[optB88-vdW//rev-vdW-DF2] HN(CH3)2* → CH3NHCH2* + H* on Cu(111) (remark: not checked against measurements): energy of reaction with all species adsorbed separately = 0.92 eV
[r2SCAN] low-density amorphous InGaZnO4 (5.53 g/cm³), O atom (bonded to 3 In and 1 Ga; 3.59 Å from the defect) at an O vacancy holding two H (charge +2; as one H on metal and a hydroxyl; the missing O was bonded to 3 In and 1 Ga; nearest metals Ga at 1.9 Å, In at 2.3 Å, In at 2.4 Å, In at 2.6 Å and In at 3.5 Å) (remark: not checked against measurements; a learned potential made the glass; includes a lasting rearrangement of the glass; without the cell's charged background, about 0.2 eV higher per unit of positive charge; with the core hole its sign may differ): initial-state chemical shift of the O 1s binding energy from its mean in the defect-free film = -0.07 eV, O 1s binding energy shift in the initial-state approximation, relative to the same atom without the defect = -0.01 eV
[PBE0-D3(BJ)//ωB97X-D3(BJ)] PFBr⁻ formation by electron attachment to gas-phase PFBr2 with loss of a neutral bromine atom (remark: not checked against measurements): thermochemical threshold at 0 K = 1.55 eV
[LAK + Boltzmann transport with a constant relaxation time] BaZn2Si2 [I4/mmm, #139], crystal structure from r2SCAN (remark: the same calculation in r2SCAN missed its lab check on Hall coefficients for a constant mean free path; a component's sign depends on the scattering that is assumed): normal Hall coefficient at 295 K (low field along a, negative for n-type conduction) = 6.20 ×10⁻¹⁰ m³/C, low-field ordinary R_H (295 K, H ∥ c) = -2.38 ×10⁻¹⁰ m³/C, ordinary Hall coefficient R_0 in the weak-field limit at 295 K, averaged over directions (negative for electron-like carriers) = 3.34 ×10⁻¹⁰ m³/C
[DD-PBE0 on HSE06 geometries] β-Ga2O3, N on the O site, charge +2, spin 1/2, on the O site with 3 Ga at a mean 1.91 Å, about C1 symmetry, nucleus: O with 3 Ga at 1.82 to 1.94 Å, 2.84 Å from the atom with the most spin: ¹⁷O hyperfine coupling (A_xx + A_yy + A_zz)/3 = -6.23 MHz, anisotropic ¹⁷O hyperfine coupling constant b (A∥ = a + 2b) = -3.34 MHz, C_Q(¹⁷O) = 6.62 MHz, spin density integrated over the atom's Voronoi cell = 0.017 electrons
[PBE0-D3(BJ)/SMD//B3LYP-D4 with 12 explicit outer waters] the aqueous equilibrium [MoCl3(OH)(H2O)2] + Cl⁻ + H⁺ ⇌ [MoCl4(H2O)2] + H2O (remark: not checked against measurements, and ωB97M-V/SMD's mean absolute error on binding constants is 1.8 log units): log K at 25 °C = -5.0
[rev-vdW-DF2] the reaction Ru(C2H5)(Cp)* → Ru(C2H5)* + (Cp)* on Ru(0001): ruthenium-carbon distance in the activated complex (bond being broken) = 2.84 Å, magnitude of the TS imaginary frequency with the slab atoms held fixed = 148 cm^-1, net Bader charge of the adsorbate at the transition state = -0.29 e, ZPE correction to E_a,fwd = -0.03 eV
[r2SCAN] SrTiO3 [Pm-3m, #221], cubic perovskite, (110)[1-10] shear, remaining stress components relaxed (remark: in r2SCAN the structure is unstable, or nearly so, even before it's strained): volume strain ε_V under 1.4% applied shear strain = 0.0 %, volume strain ε_V under 3.5% applied shear strain = 0.1 %, volume strain ε_V under 7% applied shear strain = 0.5 %, volume strain ε_V under 10.5% applied shear strain = 1.2 %, volume strain ε_V under 14% applied shear strain = 2.2 %, volume strain ε_V under 17.5% applied shear strain = 3.3 %